* Mo(110)-(2×1)-O (θ = 1/2, 3-fold hollow sites), S atom (bonded to H and C, and to Mo of the surface) of intact adsorbed PhSH, areal coverage of 0.89 per square nanometer: r2SCAN ΔSCF on r2SCAN+rVV10 geometries (remark: its lab check passed, but had no case like this) S 2p3/2 binding energy (referenced to the Fermi level, calibrated to one measured line) 163.92 eV
* (0001) face of ruthenium with 25% of its hcp hollows filled by oxygen in a 2×2 superstructure, S atom (bonded to H and C, and to Ru of the surface; donating an H bond to O) of intact adsorbed HexSH, areal coverage of 0.99 per square nanometer: PBEsol ΔSCF on r2SCAN+rVV10 geometries (remark: its lab check passed, but had no case like this) S 2p3/2 binding energy (referenced to the Fermi level, calibrated to one measured line) 163.32 eV
* bare α-Al2O3(0001), S atom (bonded to H and C, and to Al of the surface) of intact adsorbed MeSH, coverage 0.73 per nm²: PBEsol ΔSCF on r2SCAN+rVV10 geometries (remark: its lab check passed, but had no case like this) S 2p3/2 core-electron binding energy (CEBE) from the adsorbate-free substrate's vacuum level on a scale anchored to one measured line 170.13 eV
* bare RuAl (110) substrate, S atom (bonded to C, and to Ru and Al of the surface) of intact adsorbed COS, areal coverage of 1.00 per square nanometer: r2SCAN ΔSCF on r2SCAN+rVV10 geometries (remark: its lab check passed, but had no case like this; at best metastable, as a reacted form is lower) S 2p3/2 binding energy (referenced to the Fermi level, calibrated to one measured line) 161.67 eV